{"compound": "Ga2CuPt8", "space_group": "C2/m", "method": "DFT-r2SCAN", "average Pt Bader charge [e]": -0.30, "average Cu Bader charge [e]": 0.46, "average Ga Bader charge [e]": 0.98}
{"compound": "Co3Nb2Ge", "space_group": "P6_3/mmc", "method": "DFT-r2SCAN", "average Nb Bader charge [e]": 0.90, "average Co Bader charge [e]": -0.36, "average Ge Bader charge [e]": -0.72}
{"compound": "Al4Ag7Mg", "space_group": "P-3m1", "method": "DFT-r2SCAN", "average Mg Bader charge [e]": 1.60, "average Ag Bader charge [e]": -0.77, "average Al Bader charge [e]": 0.95}
{"compound": "ScSb3Te6", "space_group": "R-3m", "method": "r2SCAN+rVV10", "average Sc Bader charge [e]": 1.68, "average Sb Bader charge [e]": 0.61, "average Te Bader charge [e]": -0.59}
{"compound": "SnInMgY", "space_group": "Pmmm", "method": "DFT-r2SCAN", "average Y Bader charge [e]": 1.41, "average Mg Bader charge [e]": 1.34, "average In Bader charge [e]": -1.20, "average Sn Bader charge [e]": -1.56}
{"compound": "UPb2RbBr8", "space_group": "P2/m", "method": "r2SCAN+U", "average Rb Bader charge [e]": 0.85, "average Pb Bader charge [e]": 1.24, "average U Bader charge [e]": 2.04, "average Br Bader charge [e]": -0.67}
{"compound": "Zn2MgN2", "space_group": "P-3m1", "method": "DFT-r2SCAN", "average Mg Bader charge [e]": 1.73, "average Zn Bader charge [e]": 0.94, "average N Bader charge [e]": -1.80}
{"compound": "AuAgTl2Te2", "space_group": "P-6m2", "method": "r2SCAN+rVV10", "average Tl Bader charge [e]": 0.47, "average Ag Bader charge [e]": 0.08, "average Au Bader charge [e]": -0.31, "average Te Bader charge [e]": -0.35}
{"compound": "La6Sb3TeSe2", "space_group": "C2/m", "method": "r2SCAN+rVV10", "average La Bader charge [e]": 1.57, "average Sb Bader charge [e]": -1.68, "average Te Bader charge [e]": -1.39, "average Se Bader charge [e]": -1.48}
{"compound": "body-centered cubic lanthanum", "method": "DFT-r2SCAN", "average La Bader charge [e]": 0.00}
{"compound": "SnHgK2Te4", "space_group": "I-42m", "method": "r2SCAN+rVV10", "average K Bader charge [e]": 0.80, "average Hg Bader charge [e]": 0.18, "average Sn Bader charge [e]": 0.81, "average Te Bader charge [e]": -0.65}
{"compound": "pyrochlore Ir2Eu2O7", "method": "DFT-r2SCAN", "average Eu Bader charge [e]": 2.01, "average Ir Bader charge [e]": 1.86, "average O Bader charge [e]": -1.10}
{"compound": "C2H12Cl4N6Zn", "space_group": "P-1", "method": "r2SCAN+rVV10", "average Zn Bader charge [e]": 1.15, "average C Bader charge [e]": 1.85, "average N Bader charge [e]": -1.31, "average H Bader charge [e]": 0.48, "average Cl Bader charge [e]": -0.70}
{"compound": "BaCsPS4", "space_group": "Pnma", "method": "r2SCAN+rVV10", "average Cs Bader charge [e]": 0.83, "average Ba Bader charge [e]": 1.52, "average P Bader charge [e]": 1.61, "average S Bader charge [e]": -0.99}
{"compound": "Ca5As8", "space_group": "C2/m", "method": "r2SCAN+rVV10", "average Ca Bader charge [e]": 1.44, "average As Bader charge [e]": -0.90}
{"compound": "Zn8Sc3Y", "space_group": "P3m1", "method": "DFT-r2SCAN", "average Y Bader charge [e]": 1.49, "average Sc Bader charge [e]": 1.43, "average Zn Bader charge [e]": -0.72}
{"compound": "ZnSr2Si3", "space_group": "Fmmm", "method": "DFT-r2SCAN", "average Sr Bader charge [e]": 1.34, "average Zn Bader charge [e]": -0.32, "average Si Bader charge [e]": -0.78}
{"compound": "CoMn2", "space_group": "Imma", "method": "DFT-r2SCAN", "average Mn Bader charge [e]": 0.22, "average Co Bader charge [e]": -0.45}
{"compound": "ScCuAs2", "space_group": "P4/nmm", "method": "DFT-r2SCAN", "average Sc Bader charge [e]": 1.62, "average Cu Bader charge [e]": 0.11, "average As Bader charge [e]": -0.87}
{"compound": "LaCuGe2", "space_group": "Cmcm", "method": "DFT-r2SCAN", "average La Bader charge [e]": 1.52, "average Cu Bader charge [e]": -0.28, "average Ge Bader charge [e]": -0.62}
{"compound": "Os3Sn15O14", "space_group": "Cm", "method": "DFT-r2SCAN", "average Sn Bader charge [e]": 1.45, "average Os Bader charge [e]": -1.07, "average O Bader charge [e]": -1.32}
{"compound": "CoMgBi2O6", "space_group": "P2_1/c", "method": "r2SCAN+U", "average Bi Bader charge [e]": 2.03, "average Mg Bader charge [e]": 1.76, "average Co Bader charge [e]": 1.55, "average O Bader charge [e]": -1.23}
{"compound": "Tc2La2Cl", "space_group": "P6_3/mmc", "method": "r2SCAN+rVV10", "average La Bader charge [e]": 1.37, "average Tc Bader charge [e]": -0.94, "average Cl Bader charge [e]": -0.87}
{"compound": "pyroxene-type GaBiO3", "method": "DFT-r2SCAN", "average Bi Bader charge [e]": 1.96, "average Ga Bader charge [e]": 1.95, "average O Bader charge [e]": -1.30}